DFT results

crystal	space group	case	functional	distance from the F atom to its nearest neighbour, Bi (charge +1) [Å]	displacement of the F atom from the lattice site (charge +1) [Å]	distance from the F atom to its nearest neighbour, Bi (charge -1) [Å]	displacement of the F atom from the lattice site (charge -1) [Å]
Bi3SbTe6	R-3m, No. 166	fluorine atom occupying a tellurium lattice site, ordered compound, not a random alloy, Wyckoff site 3a, 6 × Bi at d_avg = 3.26 Å	r²SCAN+rVV10	2.48	1.21	2.55	1.30